{"formula": "dissociation of adsorbed RuO3 into adsorbed RuO2 and O on Ru(10-15)", "xc": "RPBE//rev-vdW-DF2", "remark": "this method puts whole depositions too far uphill", "reaction energy with each species adsorbed separately [eV]": -1.06}
{"formula": "OH-terminated amorphous HfO2 (6.7 OH nm⁻²)", "case": "reaction O-H* + HfCp(NMe2)3 → O-Hf(C5H5)(NMe2)2* + HNMe2 (HfCp(NMe2)3 = (cyclopentadienyl)tris(dimethylamido)hafnium) at a full inhibitor layer of trichloro(propyl)silane (bound by Si(nPr)Cl3 + H* → SiC3H7Cl2* + HCl; 2.5 per nm²), cell footprint 1.19 nm²", "xc": "r2SCAN+rVV10", "remark": "not checked against measurements; one patch of a glass that a learned potential made", "ΔE, separated reactants → separated products [eV]": 1.41}
{"formula": "the reaction CH2OH* → CHOH* + H* on W(110)", "xc": "RPBE//rev-vdW-DF2", "remark": "not checked against measurements", "reaction energy with each species adsorbed separately [eV]": -0.30}
{"formula": "clean Co(0001) surface", "case": "etch step CCl4(g) → CCl3 (on 2 Co) + Cl (on 3 Co), where the CCl3 is held only through its Cl, with no bond from its C to the surface (CCl4 breaking its C-Cl bond), simulation cell with a 0.84 nm² cross-section parallel to the surface", "xc": "rev-vdW-DF2//r2SCAN+rVV10", "remark": "not checked against measurements; a far lower form of the product probably exists; a structure isn't fully relaxed", "ΔE from the separated reactants to the product [eV]": -1.27}
{"formula": "OH-terminated amorphous Al2O3 (7.2 OH nm⁻²)", "case": "reaction [C2F3O2]* + Mo(CO)6 → [C2F3O2]Mo(CO)5* + CO at a full inhibitor layer of CF3COOH (bound by CF3COOH + OH* → C2O2F3* + H2O; 3.6 per nm²), cell footprint 1.11 nm²", "xc": "rev-vdW-DF2//r2SCAN+rVV10", "remark": "not checked against measurements; one patch of a glass that a learned potential made; the slab has a lower form", "E(adsorbed products) − E(separated reactants) [eV]": 0.79}
{"formula": "CCHO(a) → HCO(a) + C(a) on the iridium (111) surface", "xc": "optB88-vdW//rev-vdW-DF2", "remark": "not checked against measurements", "reaction energy with each species adsorbed separately [eV]": -0.05}
{"formula": "IrH_ad → Ir_ad + H_ad on IrAl (110) (Al/Ir termination)", "xc": "rev-vdW-DF2", "remark": "this method puts whole depositions too far uphill", "reaction energy with each species adsorbed separately [eV]": -0.10}
{"formula": "the reaction NH2CH2CH2N* → NHCH2CH2N* + H* on Al/Ni-terminated NiAl(110)", "xc": "rev-vdW-DF2", "remark": "not checked against measurements", "reaction energy with each species adsorbed separately [eV]": 0.08}
{"formula": "methyl-functionalized amorphous SiO2 (model of SiOCH) with 2.8 Si-CH3/nm² and 1.4 OH/nm²", "case": "reaction O-H* + Al(iBu)3 → O-Al(iBu)2* + isobutane (Al(iBu)3 = triisobutylaluminium), cell footprint 1.45 nm²", "xc": "r2SCAN+rVV10", "remark": "not checked against measurements; one patch of a glass that a learned potential made; the slab may have a lower form", "E(adsorbed products) − E(separated reactants) [eV]": -2.76, "ΔE, separated reactants → separated products [eV]": -2.38, "reaction energy for desorption of the gaseous product [eV]": 0.38}
{"formula": "elementary step CH3C(CH)CH* → CH3C(C)CH* + H* on the N-terminated (10-11) surface of ε-phase TaN", "xc": "rev-vdW-DF2", "remark": "not checked against measurements", "reaction energy with each species adsorbed separately [eV]": -0.15}
{"formula": "a-SiCN:H with 39 at.% H (modeled as Si36N22C28H54)", "case": "reaction Si-CH3 + H2 → Si-H + CH4 of one molecule with one Si-CH3 bond, at one 1.87 Å Si–C linkage selected for a low-energy saddle point, target Si bonded to 2 N and 2 C, leaving C to 3 H and 1 Si, with Si–C–X angles of 109°, 110° and 114°", "xc": "r2SCAN on r2SCAN+rVV10 geometries", "remark": "the same calculation in r2SCAN+rVV10 missed its lab check on reaction energies; the glass is a bond-switching model", "overall reaction energy from the separated molecule and glass to the reacted glass and gaseous by-product (negative if exothermic) [eV]": -0.47}
{"formula": "ZnCl_ads → Zn_ads + Cl_ads on the (111) surface of rhodium", "xc": "r2SCAN+rVV10//rev-vdW-DF2", "remark": "this method puts whole depositions too far uphill; the slab's lower magnetic state isn't used", "reaction energy with each species adsorbed separately [eV]": -0.23}
{"formula": "clean Cu(100) surface", "case": "reaction MoOCl4 → MoOCl3* + Cl*, cell footprint 1.01 nm²", "xc": "optB88-vdW//r2SCAN+rVV10", "remark": "not checked against measurements", "E(adsorbed products) − E(separated reactants) [eV]": -2.83}
{"formula": "*AlH(CH3)2Br → *AlH(CH3)Br + *CH3 on the Al-terminated (110) facet of Al3Ta", "xc": "r2SCAN+rVV10//rev-vdW-DF2", "remark": "this method puts whole depositions too far uphill", "reaction energy with each species adsorbed separately [eV]": -0.43}
{"formula": "a-Si3N4 slab terminated by NH2 (4.3 nm⁻²) and NH (4.3 nm⁻²)", "case": "reaction PH3 → PH2* + H* (with the H going to the surface's N, opening one of the surface's Si-N bonds), cell footprint 1.16 nm²", "xc": "r2SCAN+rVV10", "remark": "not checked against measurements; its edge-sharing tetrahedra may be unusually reactive; one patch of a glass that a learned potential made; the slab has a lower form", "energy of the adsorbed products relative to the separated reactants, with surface annealing [eV]": -0.02}
{"formula": "amorphous-phase Na2Si2O5", "case": "reaction Si-O + H2O → Si-OH + H-O of one molecule with one Si-O bond, one site chosen for a low-lying TS, bond length 1.57 Å, attacked Si neighbors: 4 O, leaving O neighbors: 1 Si + 3 Na, angles to the bond: 119°, 119°, 120°", "xc": "PBE0-D3(BJ) on r2SCAN+rVV10 geometries", "remark": "the same calculation in r2SCAN+rVV10 missed its lab check on reaction energies; a learned potential made the glass; other bonds change too; the search is unsure in glasses with a metal; the attacked bond doesn't fully break", "ΔrE relative to the infinitely separated molecule and glass, negative if exoergic [eV]": -0.31}
{"formula": "amorphous Si4O5N2", "case": "reaction Si-O + NH3 → Si-NH2 + H-O of one molecule with one Si-O bond, mean over 3 typical bonds", "xc": "r2SCAN+rVV10", "remark": "this method missed its lab check on reaction energies; a learned potential made the glass; at some sites the attacked bond doesn't fully break", "ΔrE relative to the infinitely separated molecule and glass, negative if exoergic [eV]": 1.56}
{"formula": "dissociation of adsorbed CH3CH2CH2CH into CH3CH2CH2C* and H* on Al-terminated RuAl(100)", "xc": "rev-vdW-DF2", "remark": "not checked against measurements", "reaction energy with each species adsorbed separately [eV]": 0.73}
{"formula": "OH-terminated a-MoO3 (4.1 OH/nm²) as a model for molybdenum native oxide", "case": "reaction aniline → C6H7N(H)* (in which the surface's O-H bond parts, with what it took from the surface in brackets), cell footprint 1.46 nm²", "xc": "rev-vdW-DF2//r2SCAN+rVV10", "remark": "not checked against measurements; one patch of a glass that a learned potential made", "E(adsorbed products) − E(separated reactants) [eV]": -1.12}
{"formula": "surface reaction CH3CH(a) → CH2CH(a) + H(a) on the Si termination of hexagonal MoSi2(10-11)", "xc": "r2SCAN+rVV10//rev-vdW-DF2", "remark": "not checked against measurements", "reaction energy with each species adsorbed separately [eV]": 0.03}
{"formula": "the reaction MoO2Br* → MoO2* + Br* on Si-terminated Mo3Si(110)", "xc": "rev-vdW-DF2", "remark": "this method puts whole depositions too far uphill", "reaction energy with each species adsorbed separately [eV]": -0.12}
{"formula": "the reaction CHCHC* → CHC* + CH* on Mo(110)", "xc": "r2SCAN+rVV10//rev-vdW-DF2", "remark": "not checked against measurements", "reaction energy with each species adsorbed separately [eV]": -1.03}
{"formula": "B/P co-doped amorphous silica (3 B and 2 P per 14 Si, Si28B6P4O75 supercell)", "case": "reaction P-O + HF → P-F + H-O of one molecule with one P-O bond, averaged over 3 representative bonds", "xc": "rev-vdW-DF2 on r2SCAN+rVV10 geometries", "remark": "the same calculation in r2SCAN+rVV10 missed its lab check on reaction energies; the glass is a bond-switching model", "ΔrE relative to the infinitely separated molecule and glass, negative if exoergic [eV]": 0.06}
{"formula": "the reaction Ti(NH2)I2* → Ti(NH)I2* + H* on N/Ti-terminated TiN(100)", "xc": "RPBE//rev-vdW-DF2", "remark": "this method puts whole depositions too far uphill", "reaction energy with each species adsorbed separately [eV]": 0.34}